Simulation summary

Q: What does hybrid DFT (HSE06) give for Si on Al's site next to a vacancy of Al in wurtzite AlN (space group P63mc) (charge +1, spin 3/2, about C1 symmetry, nucleus: N with 3 Al at 1.87 to 1.89 Å, with the most spin) (remark: the ground state is unsure)?
A: The a_iso(¹⁴N) is 9.20 MHz, the dipolar hyperfine coupling T of ¹⁴N (A∥ = A_iso + 2T) is 12.5 MHz, the CQ(¹⁴N) is 5.64 MHz, the ηQ is 0.02, the spin-up minus spin-down electron count in the atom's Voronoi cell is 0.844 electrons and the local s-channel spin population (PAW-sphere projection) is 0.020 electrons.